Calculated properties

compound & space group & case & functional & remark & formation enthalpy [eV] \\
\hline
monoclinic Y4N2S2Se & C2/m & neutral vacancy on the nitrogen sublattice, relative to the pure elements, supercell of 27 atoms & SevenNet-l3i5 (machine-learned potential) & - & 3.15 \\
tetragonal Sc4ZrCu & P4/mmm & neutral scandium-on-zirconium antisite defect, relative to the pure elements, supercell of 24 atoms & DFT (LDA) & doubtful: it includes the strain energy of another functional's geometry & 0.08 \\